Computed values

Experimentally, In2O3 (R-3c) has a density of 7.3115 g/cm³ (α, corundum) and a = 5.49, c = 14.52 Å (corundum type). At the PBE level, corundum-type In$_2$O$_3$ [R$\bar{3}$c, #167] shows a density of 7.000 g/cm³, a mean distance to the nearest neighbour of 2.152 Å, a lattice constant a of 5.566 Å, a lattice constant c of 14.73 Å and a shortest distance from In to another atom of 2.152 Å. At the HSE03 level, AlBr$_6$Cs$_2$Cu [Fm$\bar{3}$m, #225] shows a computed smallest direct gap of 1.298 eV. According to LDA, KO$_6$Sn$_2$Y [Amm2, #38] (under 2.5 GPa) has a volume of 12.5 Å³ per atom. At the PBE level, phenacite-type Ge$_3$N$_4$ shows a computed band gap of 1.86 eV. At the LDA level, CGePbSi [P3m1, #156] shows a lowest optical phonon at the zone centre (negative if imaginary) of 25.37 cm⁻¹. According to PET-OMat-S (machine-learned potential), Al$_4$Sn [R$\bar{3}$m, #166] has a volume of 19.2 Å³ per atom. At the r2SCAN level, orthorhombic O$_3$SnSr [Pnma, #62] (under 2.5 GPa) shows an enthalpy relative to the Pm-3m structure of -36.57 meV/atom. According to r2SCAN, Ni3Sn2Sb2 [C2/m] has a density of states within about 0.2 eV of the Fermi level of 0.389 states/eV per atom. According to LDA, Se$_4$SnTi [P$\bar{3}$m1, #164] has a bulk modulus of 51 GPa. According to LAK, Cs$_2$F$_6$HgIn [Fm$\bar{3}$m, #225] (under 3 GPa) has a density of states at the Fermi level of 0.261 states/eV per atom. At the EAM (force field) level, AgCuAl2 [P2/m] (+1.2% biaxial strain in the (001) plane) (remark: doubtful: it relaxed to a cell whose proportions differ from the given one's by over 8%) shows an energy relative to the unstrained cell of 2.753 meV/atom and a mean in-plane stress, positive in tension of 2.275 GPa. At the PBEsol level, SrCaTi2O6 [Fm-3m] shows a computed smallest direct gap of 1.898 eV.